Simulation summary

LDA predicts that CsCuSe(1 0 0) in Cmcm, No. 63 (5.4-Å-thick slab) has a valence band maximum below the vacuum level of 2.34 eV.
r2SCAN gives Lu<sub>Hf</sub> (12-fold site) in a sheet of HfSTe (on 1 of 12 sublattice sites) (remark: doubtful) a WF of 5.46 eV.
N12 gives Co<sub>Fe</sub> in LiFeAl<sub>2</sub>O<sub>6</sub> in C2/m, No. 12 (on 1 of 5 sublattice sites) (remark: not the ground state) a net magnetic moment of the simulation cell (spin only) of 14 Bohr magnetons and a largest on-site spin moment of 2.220 Bohr magnetons.
mBEEF predicts that Sr<sub>2</sub>Ca<sub>2</sub>Mg in I4/mmm, No. 139 (remark: doubtful: it includes the strain energy of another functional's geometry) has a formation enthalpy of 0.02 eV atom⁻¹.
HSE06 gives InNiGe(1 1 0) in F-43m, No. 216 (8.4-Å-thick slab) a mean density of states in a window of roughly ±0.2 eV centred on E<sub>F</sub> of 0.462 states/eV per atom.
HSE06 gives YNiAl<sub>2</sub> in Cmcm, No. 63 a mean density of states in a window of roughly ±0.4 eV centred on E<sub>F</sub> of 0.352 states/eV per atom.
HISS predicts that neutral Ar<sub>i</sub> in Sr<sub>2</sub>Ag<sub>3</sub>GaAl<sub>4</sub> in P-4m2, No. 115 (30 atoms per supercell) has a mean density of states in a window of roughly ±0.4 eV centred on E<sub>F</sub> of 0.329 states/eV per atom.
r2SCAN predicts that MnRuNiGa in F-43m, No. 216 has a magnetic moment per atom of 1.03 μB per atom.